DFT results

When a Cl atom (in AlCl2; bonded to Al, and to Rh of the surface) of reacted AlCl3 (split into AlCl2 (on Rh) and Cl (on Rh)) on bare Rh(111) (coverage 1.01 per nm²) is calculated with r²SCAN ΔSCF on r²SCAN+rVV10 geometries (remark: its lab check passed, but had no case like this; other products may be lower), the Cl 2p3/2 XPS peak position on a Fermi-referenced binding-energy scale calibrated with one measured line is 198.55 eV.
When Si-O bond breaking by H2O, with assistance from H2SO4, in the water-solvated Si(OH)2F-OSiH3 cluster model of SiO2 (reactants plus 3 explicit H2O, preformed etchant complex conc. 1 M, associative mechanism) is calculated with ωB97M-V/C-PCM//B3LYP-D4 (remark: this method missed its lab check; the change with temperature is unreliable), the log10 k (Eyring, per bond, k in s⁻¹, 80 °C, 1 M preassociated etchant) is 0.5 and the log10 k (Eyring, per bond, k in s⁻¹, 160 °C, 1 M preassociated etchant) is 0.8.
We ran r²SCAN+rVV10 on rescaled rev-vdW-DF2 geometries on O substituting for one Co atom at a depth of 1.9 Å in Co/Si-terminated CoSi2(110) (O displaced from the lattice site after relaxation) (remark: the same calculation in rev-vdW-DF2 missed its lab check on pure metals; metastable, as the impurity lies over 1 eV lower away from the site) and found that its ΔE_subst with H2O(g) → O + H2(g) as the O source and ferromagnetic Co(s) as the Co sink is 1.71 eV and its segregation energy relative to the equivalent site 3.8 Å below the surface (negative if this site is favored) is -0.09 eV.
We ran optB88-vdW//r²SCAN+rVV10 on the reaction N-H* + Ru(PhEt)(Et-chd) → N-Ru(PhEt)(Et-chd·H)* (Ru(PhEt)(Et-chd) = (1-ethyl-1,4-cyclohexadiene)(ethylbenzene)ruthenium) on amorphous Si3N4 with 4.3×10¹⁴ cm⁻² NH2 and 4.3×10¹⁴ cm⁻² NH (1.16 nm² supercell) (remark: r2SCAN+rVV10 missed its lab check on barriers; a lower path may exist; crowded by its periodic images; its edge-sharing tetrahedra may be unusually reactive; one patch of a glass that a learned potential made; the slab has a lower form) and found that its activation energy from the adsorbed state is 1.61 eV.
When the gas-phase dissociative ionization e⁻ + InMe(hfac) → In(hfac)⁺ + CH3 + 2 e⁻ (hfac: hexafluoroacetylacetonato) is calculated with B2GP-PLYP-D3(BJ)//ωB97X-D3(BJ) (remark: not checked against measurements), the thermochemical reaction threshold ΔE(0 K) is 9.56 eV.
When breaking of the Ge–Si bond in the SiGe model compound Ge(SiH3)(OH)2-SiH3 by HF combined with ethanoic acid under aqueous conditions (reactants plus 3 explicit H2O, preformed etchant complex conc. 1 M, associative mechanism) is calculated with ωB97M-V/SMD//B3LYP-D4 (remark: this method missed its lab check), the Gibbs free energy of association of the separated reactants into the reactant complex at 25 °C is 29.4 kJ mol⁻¹, the free energy of activation from the separated reactants to the first transition state at 25 °C (Ge–F bond formation with 2 hydrogen transfers) is 75.8 kJ mol⁻¹, the free energy of the adduct intermediate relative to the isolated reactants at 25 °C is 48.2 kJ mol⁻¹, the ΔG(separated reactants → TS2) for Ge–Si bond cleavage with transfer of hydrogen at 25 °C is 140.1 kJ mol⁻¹ and the product-complex free energy at 25 °C, referenced to the free reactants is -21.3 kJ mol⁻¹.
When the etch step (*O)2SiF2 + CH3F(g) → (*O)SiF3 + *OCH3 (CH3F breaking the Si-O back bond; once the site has reacted with 1 HF) on α-cristobalite SiO2(101) at a single-silanol coverage of 4.9 groups/nm² (1.63 nm² surface cell) is calculated with HSE06-D3(BJ)//r²SCAN+rVV10 with a ωB97M-V cluster correction (remark: r2SCAN+rVV10 missed its lab check on barriers), the activation barrier relative to the adsorbed reactants is 2.72 eV, the transition-state energy minus the sum of the isolated reactant energies is 2.30 eV and the back-reaction barrier is 2.55 eV.
When an In atom (neighbours O at 2.15, 2.25, 2.31, 2.38 and 2.43 Å; H at 1.85 Å; nearest metal Zn at 2.90 Å; 1.74 Å from the defect) at an O vacancy holding one H (charge -1; as H on metal; the missing O was bonded to 3 In and 1 Zn; nearest metals In at 1.7 Å, Zn at 2.1 Å, In at 2.5 Å, In at 2.6 Å and In at 3.4 Å) in a-In–Ga–Zn–O with cation ratio In:Ga:Zn = 5:1:3 is calculated with r²SCAN ΔSCF (remark: not checked against measurements; a learned potential made the glass; it may ionize in a larger cell; metals trap two of the electrons, and in HSE06 such forms are almost never as stable as charge +1; without the cell's charged background, about 0.2 eV higher per unit of positive charge), the In 3d core-level binding energy shift relative to the In average in the defect-free film is 0.06 eV.
We ran HSE06+rVV10 on r²SCAN+rVV10 geometries on free-standing monolayer 1H-MoS2 with a 21.8° tilt boundary of pentagons and heptagons, with Mo-Mo bonds (in a periodic sheet of 120 atoms) (remark: the cell has a second, opposite boundary) and found that its highest occupied level relative to vacuum is -5.77 eV and its E_LUMO − E_vac is -5.17 eV.
We ran LAK on NiPdTe (Pnma) (relaxed using the r2SCAN functional, b the shortest axis and a the longest) and found that its Sharvin conductance per unit area through the (001) plane is 0.402 ×10¹⁵ S/m², its Sharvin conductance per unit area through the (100) plane is 0.393 ×10¹⁵ S/m², its Sharvin conductance per unit area through the (010) plane is 0.576 ×10¹⁵ S/m², its Sharvin conductance per unit area through the (110) plane is 0.536 ×10¹⁵ S/m², its Sharvin conductance per unit area through the (101) plane is 0.397 ×10¹⁵ S/m² and its Sharvin conductance per unit area through the (011) plane is 0.520 ×10¹⁵ S/m².
We ran LDA on rutile TiO2 ((110) film strained 25% of the way to the lattice of IrO2, space group P42/mnm, the ideal rutile cell's axes a ≤ b) (remark: the same calculation in PBEsol on the r2SCAN+rVV10 structure missed its lab check) and found that its optical dielectric constant along the a axis is 7.61, its electronic dielectric constant ε∞ along b is 7.61 and its optical dielectric constant along the c axis is 8.91.
When the reaction Hf(CH3COO)3* + CH3COOH(g) → Hf(CH3COO)4* + H* (on O) at a top Hf atom (originally bonded to 6 O) on pristine monoclinic HfO2(-111) (1.31 nm² surface cell) is calculated with ωB97M-V//r²SCAN+rVV10 (remark: not checked against measurements; a state may be metastable; crowded by its periodic images; the last uptake includes an O atom's return to its site), the energy change on ligand uptake is -0.46 eV.
When interstitial H in amorphous InGaZnO4 (cooled at 3 K/ps) (168-atom sample no. 5) is calculated with DD-PBE0 (remark: a learned potential made the glass; not checked against measurements), the conduction band minimum minus the (+1/-1) transition level from the lowest formation energy over sites in each charge state (only the hydride included for -1) is -0.35 eV and the depth of the thermodynamic transition level ε(+1/-1) below the CBM, using the most stable site for each charge is -0.27 eV.
We ran ωB97X-D3(BJ) on gaseous Zn(allyl)2⁻ (doublet, rearranged, anion of: bis(allyl)zinc) and found that its smallest Zn–C separation is 2.078 Å.
When the reactant complex of the gas-phase abstraction Rh(Me-amd)(CO)2 + H → Rh(CH3NC(CH2)NCH3)(CO)2 + H2 (doublet; Me-amd: N,N'-dimethylacetamidinate) is calculated with PW6B95-D3(BJ)//ωB97X-D3(BJ) (remark: not checked against measurements), the ΔH(298 K) relative to separated reactants is -103.7 kJ mol⁻¹.
We ran optB88-vdW//rev-vdW-DF2 on H* on Mo(110) with 2.9 pre-adsorbed (CH3)3CN* per nm² (surface cell area 1.75 nm²) (remark: the same calculation in rev-vdW-DF2 missed its lab check on clean surfaces) and found that its formation energy with H2(g) as the reference state is -0.73 eV.
When the tetragonal P42/nmc phase of Hf0.5Zr0.5O2 with Gd (6.25% of cation sites) and Ga (6.25% of cation sites), charge-balanced by vacancies on 3.12% of the O sublattice (fully relaxed, single Hf14Zr14Gd2Ga2O62 SQS) is calculated with r²SCAN+rVV10, the effective coordination number of gallium is 4.1, the average bond distance of Ga to its bonded neighbors is 1.891 Å, the effective coordination number of oxygen is 3.3 and the average bond distance of O to its bonded neighbors is 2.134 Å.
We ran PBE0-D3(BJ)//ωB97X-D3(BJ) on the reaction SnCl2(NH3)(g) → SnCl(NH3)(g) + Cl(g) (remark: not checked against measurements) and found that its energy required to break the bond at T = 0 K is 4.13 eV.
When AlEt3 adsorbed on hydroxylated hexagonal La2O3(0001), with 10.0 OH per nm² (molecular adsorption, coverage 0.83 nm⁻²) is calculated with r²SCAN+rVV10 (remark: not checked against measurements; one of several forms of this termination; counts from the monomer, though the vapour can be largely dimers; the surface is metastable, as it has a lower form), the ΔE_ads (negative means binding) is -2.46 eV.
We ran TASK on an N vacancy near the interface of amorphous Al2O3 on amorphous Si3N4 (0.2 Å into the amorphous Si3N4 from interface 2, at a site bonded to 2 Al + 2 Si) (remark: one site in one model; the same calculation in HSE06 missed its lab check) and found that its defect level (0/-1) above EV of a-Si3N4 is 1.95 eV.
We ran RPBE//rev-vdW-DF2 on the decomposition of surface-bound RuH(PF3)2 to surface-bound Ru(PF3)2 and hydrogen adatom on Ru(0001) (remark: a bond is so stretched that an adsorbate may be little more than its pieces; a ligand is bound by another atom than usual) and found that its activation barrier relative to the adsorbed reactant is 0.13 eV.
When Ru on Ti's site in rutile TiO2 (P42/mnm) is calculated with DD-RSH-CAM, the zero-phonon line for electron capture in charge state +1 is 2.22 eV, the reorganisation energy λ for electron capture by a centre of charge +1 is 0.92 eV, the average phonon energy for electron capture in charge state +1 is 81 meV, the lower bound on the Huang–Rhys factor S for electron capture in charge state +1 is 11.3, the classical nonradiative multiphonon (NMP) barrier for electron capture in charge state +1 is 0.47 eV and the peak emission energy Eem for electron capture at charge +1 (if radiative) is 1.31 eV.
We ran r²SCAN-D4//ωB97X-D3(BJ) on the gas-phase dissociative ionization e⁻ + CoH(chd) → Co(chd) + H⁺ + 2 e⁻ (chd: 1,3-cyclohexadiene) (remark: not checked against measurements; a ground state's spin is unsure) and found that its thermochemical reaction threshold ΔE(0 K) is 16.73 eV.
We ran LAK on r²SCAN geometries on an O atom (bonded to 1 In and 2 Ga; 3.19 Å from the defect) at an O vacancy holding one H (charge -1; as H on metal; the missing O was bonded to 3 In and 1 Ga; nearest metals Ga at 1.7 Å, In at 2.4 Å, In at 2.6 Å, In at 2.9 Å and In at 3.4 Å) in amorphous In-Ga-Zn oxide (In:Ga:Zn = 3:1:1) (remark: such values missed their lab check; a learned potential made the glass; it may ionize in a larger cell; metals trap two of the electrons, and in HSE06 such forms are almost never as stable as charge +1; includes a lasting rearrangement of the glass) and found that its ¹⁷O quadrupole coupling C_Q (eQV_zz/h) is 4.65 MHz.